Calculated properties

Task: estimate the DFT-r2SCAN result for Zr3Pt (space group Cmcm, orthorhombic).
Answer: avg. Bader vol. (Zr) 19.4 Å^3 and avg. Bader vol. (Pt) 27.1 Å^3

Q: What does r2SCAN shifted to the HSE06 gap give for Na5InO4 (space group Pmmn, orthorhombic)?
A: The threshold energy for direct absorption of 1 per micrometer is 3.33 eV, the computed offset of the absorption onset above the band gap is 0.02 eV, the threshold energy for direct absorption of 10 per micrometer is 3.73 eV, the α_dir(589 nm) is 0.00 per μm and the ideal solar cell efficiency η (thickness L = 0.5 μm, direct absorption) is 2.1 %.

Q: What does r2SCAN+rVV10 shifted to the HSE06 gap give for YAlSe3 (space group Cm, monoclinic)?
A: The refractive index for 589 nm light polarised at an angle of 18° to the a-axis is 2.49, the refractive index nb at 589 nm is 2.61 and the principal refractive index at 589 nm (axis inclined 18° to c) is 2.63.

Q: What does DFT-r2SCAN give for ScRu2Ge (space group P4/mmm, tetragonal)?
A: The average Sc Bader charge is 1.50 e, the average Ru Bader charge is -0.75 e and the average Ge Bader charge is 0.00 e.